Calculations on a free pair of neutral beryllium and rubidium atoms (spin-polarized (unrestricted), lowest state found) with scalar-relativistic r²SCAN yield a ⟨S²⟩ at 0.8 Å of 3.76, a ⟨S²⟩ at 0.9 Å of 0.76, a ⟨S²⟩ at 1 Å of 0.77, a ⟨S²⟩ at 1.1 Å of 3.75, a ⟨S²⟩ at 1.2 Å of 3.75 and a ⟨S²⟩ at 1.3 Å of 3.75.
Calculations on a free pair of neutral calcium and arsenic atoms (spin-polarized (unrestricted), lowest state found) with scalar-relativistic r²SCAN yield a ⟨S²⟩ at 1.1 Å of 0.75, a ⟨S²⟩ at 1.2 Å of 0.75, a ⟨S²⟩ at 1.3 Å of 0.75, a ⟨S²⟩ at 1.4 Å of 0.75, a ⟨S²⟩ at 1.5 Å of 0.75 and a ⟨S²⟩ at 1.6 Å of 0.75.